| compound | space group | case | method | remark | result |
|---|---|---|---|---|---|
| hydrogenated amorphous silicon-carbon alloy (a-SiC:H) with 42 at.% H (model composition Si40C44H60) | - | reaction Si-C + CH3OH → Si-OCH3 + H-C of one molecule with one Si-C bond, one Si–C site (1.91 Å) chosen for a low transition state, Si attacked and bonded to 1 H and 3 C, C leaving and bonded to 1 H and 3 Si at 101°, 103° and 131° to the bond | r2SCAN+rVV10 | barely checked against measurements; the glass is a bond-switching model; probably about 0.2 eV too low, to judge by coupled cluster on molecules | transition state energy ETS (referenced to the free gas and pristine glass) 1.31 eV; ETS − E(lowest state of the molecule beside the bond) 1.08 eV |
| the reaction Zr(MeCp)2(CH3)* → Zr(MeCp)2* + CH3* on Si-terminated ZrSi2(021) (axes c < a < b) | - | - | optB88-vdW//rev-vdW-DF2 | the same calculation in rev-vdW-DF2 missed its lab check; the barrier may be too low, as DFT didn't follow the whole path | Ea from the adsorbed reactant 0.46 eV |
| diamond cubic Si | Fd-3m | Au-Fe pair (Au(Si)–Fe(i)), charge -1, spin 2, about Cs symmetry, nucleus: Au with 4 Si at 2.32 to 2.44 Å and 1 Fe at 2.53 Å, part of the defect, 2.53 Å from the atom with the most spin | HSE06 hybrid DFT | the ground state is unsure | Voronoi spin population of the atom 0.117 electrons; net p-electron spin within the atom's projector augmented-wave sphere 0.048 electrons; d contribution to the site's PAW-sphere spin magnetisation 0.022 electrons |
| beta-Si3N4 | P63/m | Si on N's site next to Ti on Si's site, charge 0, spin 1/2, on the N site with 3 Si at a mean 1.73 Å, about Cs symmetry, nucleus: Ti with 4 N at 2.15 to 2.52 Å and 1 Si at 2.32 Å, part of the defect and with the most spin | HSE06 hybrid DFT | transition-metal guests' couplings missed their lab check; much of the isotropic part may be the PAW potential's error; the orbital term is left out, and may be large | isotropic HFCC of titanium-47 42.4 MHz |
| amorphous oxide with a metal composition of In:Ga:Zn = 2:1:1 | - | Ga atom (with a share of the trapped electrons; neighbours O at 1.96, 2.00, 2.03 and 2.22 Å; nearest metal Ga at 2.48 Å; 1.63 Å from the defect) at an O vacancy holding one H (charge -1; as H on metal; the missing O was bonded to 1 In, 2 Ga and 1 Zn; nearest metals Ga at 1.6 Å, Ga at 1.6 Å, Zn at 2.1 Å, In at 2.1 Å and In at 3.7 Å) | LAK ΔSCF on r2SCAN geometries | not checked against measurements; a learned potential made the glass; it may ionize in a larger cell; metals trap two of the electrons, and in HSE06 such forms are almost never as stable as charge +1; without the cell's charged background, about 0.2 eV higher per unit of positive charge | ΔEB(Ga 2p) with respect to the pristine-film Ga average -0.14 eV |
| zinc-blende InP | F-43m | interstitial H, charge 0, spin 1/2, about C3v symmetry, nucleus: H with 1 P at 1.46 Å, part of the defect, 4.48 Å from the atom with the most spin | r2SCAN on HSE06 geometries | this charge is never the stable one | isotropic ¹H HFCC a_iso 251 MHz; ¹H anisotropic hyperfine constant b (A∥ = a + 2b) 0.77 MHz; Voronoi spin population of the atom 0.118 electrons |
| amorphous In-Zn oxide (In:Zn = 1:2) | - | O atom (bonded to 2 In and 2 Zn at 2.00 to 2.22 Å) (the lower in coupling of 2 such), defect-free, quenched sample 7 | r2SCAN with semicore states | such values missed their lab check; a learned potential made the glass | ¹⁷O NMR quadrupolar coupling parameter C_Q -2.78 MHz |
| HCHO* → HCO* + H* on Mo(110) precovered with 10.7 O/nm² | - | 1.12 nm² surface supercell | harmonic transition-state theory on rev-vdW-DF2 | this method missed its lab check on clean surfaces' barriers; the layer has a lower arrangement that the search missed | lg(k_fwd/s⁻¹) at 200 °C 5.2; lg(k_fwd/s⁻¹) at 300 °C 6.6; lg(k_fwd/s⁻¹) at 400 °C 7.6 |
| amorphous indium gallium oxide with an atomic In:Ga ratio of 1:1 | - | Ga atom (bonded to 4 O; 3.32 Å from the defect) at an O vacancy holding two H (charge 0; as two H on metals; the missing O was bonded to 3 In and 1 Ga; nearest metals In at 1.9 Å, In at 2.1 Å, Ga at 2.4 Å, In at 2.5 Å and In at 3.9 Å) | LAK on r2SCAN geometries | such values missed their lab check; a learned potential made the glass | quadrupole interaction constant C_Q of the ⁷¹Ga nucleus -26.3 MHz |
| zinc-blende ZnS | - | As atom occupying a Zn lattice site (As(Zn)) | HSE06 hybrid DFT | - | zero-phonon line for hole capture in charge state 0 2.00 eV; dFC (hole capture, initial charge state 0) 0.88 eV; average phonon energy for hole capture in charge state 0 19 meV; lower bound to the Huang-Rhys S factor for hole capture at a centre in charge state 0 45.7; classical nonradiative hole-trapping barrier (defect charge 0 before capture) 0.36 eV; PL band maximum ħω_max for radiative capture of a VBM hole in charge state 0 1.12 eV |
| monoclinic ZrO2 | P21/c | C on O's site next to Si on Zr's site, charge +3, spin 1/2, on the O site with 3 Zr at a mean 2.09 Å, about C1 symmetry, nucleus: Zr with 7 O at 2.03 to 2.35 Å, 3.37 Å from the atom with the most spin | HSE06 hybrid DFT | the isotropic part is numerically unsure by about 3 MHz; the isotropic part lacks core polarization | isotropic hyperfine parameter a for zirconium-91 -5.68 MHz |
| a-TeO2 | - | reaction Te-O + H2O → Te-OH + H-O of one molecule with one Te-O bond, single typical site: bond length 1.86 Å, Te under attack with 4 O neighbors, departing O with 2 Te neighbors and a bond angle of 156° | r2SCAN+rVV10 | this method missed its lab check on reaction energies; a learned potential made the glass | reaction free energy ΔG (T = 25 °C, p = 1 bar for each gas) 0.77 eV; reaction free energy ΔG (T = 400 °C, p = 1 bar for each gas) 1.43 eV; reaction free energy ΔG (T = 900 °C, p = 1 bar for each gas) 2.27 eV |
| amorphous indium zinc oxide with an atomic In:Zn ratio of 2:1 | - | O atom (bonded to 3 In and 1 Zn at 2.14 to 2.30 Å), defect-free quenched configuration #3 | LAK on r2SCAN geometries | such values missed their lab check; a learned potential made the glass | ¹⁷O NMR quadrupolar coupling parameter C_Q 3.50 MHz |
| bare θ-TaN(0001), ending in Ta | - | surface Ta atom (bonded to 3 N, and to O and C of the adsorbate; level with the adsorbate-free surface's top heavy atom; Ta-N 2.22 to 2.26 Å, Ta-adsorbate O 2.22 Å, Ta-adsorbate C 2.25 Å) beside reacted acetic acid (split into C2H3O (on Ta), O (on Ta) and H (on Ta)), θ = 1.12 nm⁻² | PBEsol ΔSCF on r2SCAN+rVV10 geometries | its lab check passed, but had no case like this; the surface is metastable, as it has a lower form; other products may be lower | Ta 4f7/2 binding energy shift relative to the substrate peak -0.50 eV |
| the intermediate in the aqueous cleavage of the Ge-O bond of GeH2(GeH3)-OH (a cluster model of germanium) by acid hydrolysis with H3O⁺ | - | 3 further explicit waters, etchant at 1 mol/L, associative path; at this point: adduct | ωB97M-V/SMD//B3LYP-D4 | - | Wiberg bond order (WBO) of the germanium–oxygen bond to the leaving group 0.46; central Ge atomic charge (IAO) 0.65 e; intrinsic atomic orbital (IAO) charge of the departing oxygen -0.70 e |
| (100) face of TiN with no adsorbed species | - | one impact of a neutral 5 eV O atom, incident along the normal, aimed at a point 0.1 Å from the highest Ti atom, on a line that passes 0.10 Å from Ti 0.2 Å below the top and 0.10 Å from N 2.2 Å below the top, slab at 0 K, at the moment of the greatest force on the projectile | r2SCAN+rVV10 on r2SCAN geometries | not checked against measurements; one trajectory, not a mean | potential energy V (zero for the slab at rest with the projectile far away) 4.30 eV |
| clean Si-Co-Si trilayer-terminated CoSi2(111) | - | C atom (in C6H18N3Si; bonded to 3 H and N; one of 6 alike) of reacted SiH(NMe2)3 (split into C6H18N3Si (on Co and Si) and H (on Co)), θ = 0.91 nm⁻² | RPBE ΔSCF on r2SCAN+rVV10 geometries | not checked against measurements; other products may be lower | work-function-corrected C 1s BE shift (adsorbate-free surface Φ added) relative to C coordinated to 3 H and one N in tris(dimethylamino)silane (TDMAS) vapor -0.08 eV |
| organosilicate glass (SiCOH) with 25% of the bridging O atoms replaced by CH2 (Si32C16O48H32 supercell) | - | one HF molecule, at one cell's bottleneck, in a ring of 8 Si, 2 C and 6 O atoms, centred 2.17 Å from the nearest atom of the undisturbed glass, closest contact H to O 1.57 Å, at the transition state | r2SCAN+rVV10 | the glass is a bond-switching model | net Bader charge on the molecule -0.06 e; bond distance within the molecule 0.959 Å; maximum host-atom displacement 0.44 Å; deformation energy of the glass 0.22 eV |
| amorphous In-Ga-Zn oxide (In:Ga:Zn = 10:1:1) | - | O atom (bonded to 4 In; 3.09 Å from the defect) (the lower in coupling of 2 such) at an O vacancy holding two H (charge +2; as one H on metal and a hydroxyl; the missing O was bonded to 2 In and 1 Ga; nearest metals Ga at 1.8 Å, In at 2.0 Å, In at 2.3 Å, In at 3.2 Å and In at 3.5 Å) | LAK on r2SCAN geometries | such values missed their lab check; a learned potential made the glass | ¹⁷O NMR quadrupolar coupling parameter C_Q -1.60 MHz |
| rhombohedral Bi2Te3 | R-3m | interstitial W, in the growth that favours it most, with chemical potentials relative to the elements of 0 eV for W | r2SCAN+rVV10 with HSE06 band edges | a lower state may be missing; not checked against measurements | E_f(q = 0, EF = E_VBM) 3.54 eV; E_f(q = -1, EF = E_VBM) 4.68 eV; E_f(q = -2, EF = E_VBM) 5.73 eV; E_f(q = -3, EF = E_VBM) 6.58 eV; E_f(q = -4, EF = E_VBM) 7.85 eV; E_form (EF at midgap) 2.68 eV |
| amorphous gallium zinc oxide with an atomic Ga:Zn ratio of 5:1 | - | O atom (bonded to 2 Ga and 1 Zn; 2.83 Å from the defect) at interstitial H (charge -1; as H on metal; nearest metals Ga at 1.6 Å, Zn at 2.2 Å, Zn at 2.8 Å, Ga at 2.9 Å and Ga at 3.0 Å) | r2SCAN meta-GGA | not checked against measurements; a learned potential made the glass; usually not the lowest form at this charge; without the cell's charged background, about 0.2 eV higher per unit of positive charge; with the core hole its sign may differ | O 1s binding energy shift without final-state effects, relative to the O average in the defect-free film -0.09 eV; ΔEB(O 1s, initial state) with respect to the same site in the defect-free cell -0.13 eV |
| hydroxylated α-cristobalite SiO2(101) (single silanols, 4.9 OH/nm²) | - | surface O atom (bonded to H and Si, and to W of the adsorbate; donating an H bond to O; 0.2 Å below the adsorbate-free surface's top heavy atom) beside intact adsorbed WCl5, θ = 0.61 nm⁻² | r2SCAN+rVV10 | - | O–H bond length 0.99 Å; O–Si bond length 1.68 Å; O–W(ads) bond length 2.24 Å; length of the hydrogen bond donated to oxygen, measured between H and the acceptor 1.98 Å |
| amorphous HfO2 initially with 6.7 OH per nm², after 3.3 per nm² of the OH were replaced with Br | - | recoil ejection of Br from the surface, primary knock-on atom Br, 2.00 Å deeper than the outermost atom, 2 Br–Hf bonds to the slab, directed along the normal toward vacuum, 1.19 nm² cell, 0 K | r2SCAN meta-GGA | not checked against measurements; a learned potential made the glass | energy required to fully detach neutral Br without re-optimisation of any atomic positions 5.19 eV |
| Sc-doped polar orthorhombic ZrO2 (Pca2₁) with Sc on 12.5% of cation sites and charge-compensating vacancies on 3.12% of O sites | - | ε = +2% (biaxial), (001) film, Zr28Sc4O62 SQS supercell, uniform P reversal, oxygen moving across the cation planes via a Pbcm structure | r2SCAN meta-GGA | not checked against measurements; the polar phase is strongly distorted | ferroelectric switching energy barrier 181.8 meV per formula unit; energy of the polarization-reversed state with respect to the starting state, for a fixed dopant arrangement 10.2 meV per formula unit; spontaneous polarization Ps (half the switched charge along c) 80.3 μC/cm2 |